With transition-state theory on HSE06-D3(BJ)//r²SCAN+rVV10, we obtain for the reaction [C2H2N3]* + Ru(EtCp)2 → EtCp* + [C2H2N3]Ru(EtCp) (Ru(EtCp)2 = bis(ethylcyclopentadienyl)ruthenium) at a full inhibitor layer of 1,2,4-triazole (bound by triazole + OH* → C2H2N3* + H2O; 3.4 per nm²), less one molecule per cell, on a-SiO2 with a surface OH coverage of 4.1 per nm² (supercell area 1.45 nm², p_gas = 10 Pa) (remark: not checked against measurements; a higher saddle may lie on the way; from a constrained structure, not a true saddle; one patch of a glass that a learned potential made; the by-product is still bonded; the slab has a lower form; with estimated vibrations) a log10(net TOF / s⁻¹) at 150 °C, without competing reactions of -38.4, a log10(net TOF / s⁻¹) at 250 °C, without competing reactions of -31.7 and a log10(net TOF / s⁻¹) at 350 °C, without competing reactions of -27.1.

Calculations on the reaction MoCl5 → MoCl4* + Cl* at a full inhibitor layer of aniline (bound by aniline → C6H6N* + ½ H2; 1.9 per nm²), less one molecule per cell, on Ru(0001) (clean surface) (supercell area 1.57 nm², p_gas = 10 Pa) with transition-state theory on r²SCAN+rVV10 (remark: not checked against measurements; an unconfirmed saddle; other bonds change too; the product can fall back, so it assumes a further step that takes 1 s; with estimated vibrations) yield a log10(net TOF / s⁻¹) at 250 °C, without competing reactions of 4.0, a log10(net TOF / s⁻¹) at 400 °C, without competing reactions of 3.4 and a log10(net TOF / s⁻¹) at 550 °C, without competing reactions of 3.0.

Calculations on the reaction N-H* + HfI4 → N-HfI3* + HI at a full inhibitor layer of acetic acid (bound by AcOH + NH2* → C2H3O2* + NH3; 4.3 per nm²) on a-Si3N4 with an areal density of 4.3 per nm² for NH2 and 4.3 per nm² for NH (supercell area 1.16 nm², p_gas = 10 Pa) with transition-state theory on rev-vdW-DF2//r²SCAN+rVV10 (remark: not checked against measurements; its edge-sharing tetrahedra may be unusually reactive; one patch of a glass that a learned potential made; the slab has a lower form; with estimated vibrations) yield a log10(net TOF / s⁻¹) at 150 °C, without competing reactions of -9.8, a log10(net TOF / s⁻¹) at 250 °C, without competing reactions of -8.4 and a log10(net TOF / s⁻¹) at 350 °C, without competing reactions of -7.4.

With transition-state theory on optB88-vdW//r²SCAN+rVV10, we obtain for the reaction HfCl4 → HfCl3* + Cl* at a full inhibitor layer of tris(dimethylamino)(methyl)silane (bound by SiMe(NMe2)3 → SiC5H15N2* + C2H6N*; 1.3 per nm²), less one molecule per cell, on W(110) (clean surface) (supercell area 1.48 nm², p_gas = 10 Pa) (remark: not checked against measurements; the product can fall back, so it assumes a further step that takes 1 s; with estimated vibrations) a log10(net TOF / s⁻¹) at 150 °C, without competing reactions of -4.5, a log10(net TOF / s⁻¹) at 250 °C, without competing reactions of -3.5 and a log10(net TOF / s⁻¹) at 350 °C, without competing reactions of -2.9.